Calculated properties

According to DFT-LDA, Ge<sub>2</sub>S<sub>3</sub>Se (space group Pm) has a volume of 19.3 Å³ per atom.
According to r2SCAN meta-GGA, FeTaF<sub>6</sub> (space group Fm-3m) has a volume of 16.2 Å³ per atom.